First-principles data

aqueous [SrBr(H2O)7]⁺, square antiprismatic, singlet | B3LYP-D4/C-PCM with 12 explicit outer waters | mean bond length from Sr to Br 3.436 Å | mean bond length from Sr to water 2.651 Å | number of hydrogen bonds donated to the outer waters 12 | number of hydrogen bonds accepted from the outer waters 6